compound	space group	method	result
Bi2ZnO4	C2/m	r2SCAN	electron polaron coupling constant α 2.52; binding energy of the electron polaron 109 meV; electron-polaron mass m$_{pol}$ 0.93 mₑ; hole–LO-phonon Fröhlich coupling α$_{h}$ 3.51; hole polaron stabilization energy 150 meV; polaron-renormalized hole effective mass 2.3 mₑ
BaGa$_{2}$As$_{2}$O$_{7}$	R32	r2SCAN	electron polaron coupling constant α 7.03; averaged LO-phonon energy E$_{LO}$ 37 meV
T-YTaO$_{4}$	I4$_{1}$/a	r2SCAN	electron polaron coupling constant α 5.51; hole–LO-phonon Fröhlich coupling α$_{h}$ 4.76; hole polaron stabilization energy 316 meV; averaged LO-phonon energy E$_{LO}$ 62 meV
NaH$_{6}$TeO$_{6}$F	R3	r2SCAN+rVV10 and r2SCAN	electron polaron coupling constant α 2.94; binding energy of the electron polaron 221 meV; electron-polaron mass m$_{pol}$ 1.3 mₑ; hole–LO-phonon Fröhlich coupling α$_{h}$ 11.8; averaged LO-phonon energy E$_{LO}$ 72 meV
BaSrMgAsP	Cmc2$_{1}$	r2SCAN+rVV10 and r2SCAN	electron polaron coupling constant α 0.999; binding energy of the electron polaron 28 meV; electron-polaron mass m$_{pol}$ 0.45 mₑ; hole–LO-phonon Fröhlich coupling α$_{h}$ 1.22; hole polaron stabilization energy 34 meV; polaron-renormalized hole effective mass 0.72 mₑ
LiPb$_{2}$B$_{5}$O$_{10}$	P2$_{1}$/m	r2SCAN	electron polaron coupling constant α 4.59; binding energy of the electron polaron 180 meV; electron-polaron mass m$_{pol}$ 2.3 mₑ; hole–LO-phonon Fröhlich coupling α$_{h}$ 8.52; averaged LO-phonon energy E$_{LO}$ 37 meV
AuSiP	R3m	r2SCAN	electron polaron coupling constant α 0.020; binding energy of the electron polaron 1.1 meV; electron-polaron mass m$_{pol}$ 0.16 mₑ; hole–LO-phonon Fröhlich coupling α$_{h}$ 0.039; hole polaron stabilization energy 2.0 meV; polaron-renormalized hole effective mass 0.26 mₑ
Se$_{2}$F	P1	r2SCAN+rVV10 and r2SCAN	electron polaron coupling constant α 1.55; binding energy of the electron polaron 36 meV; electron-polaron mass m$_{pol}$ 0.84 mₑ; hole–LO-phonon Fröhlich coupling α$_{h}$ 1.30; hole polaron stabilization energy 31 meV; polaron-renormalized hole effective mass 0.49 mₑ
PrTm3S6	P21/m	r2SCAN	electron polaron coupling constant α 1.50; binding energy of the electron polaron 57 meV; electron-polaron mass m$_{pol}$ 0.91 mₑ; hole–LO-phonon Fröhlich coupling α$_{h}$ 1.62; hole polaron stabilization energy 62 meV; polaron-renormalized hole effective mass 1.0 mₑ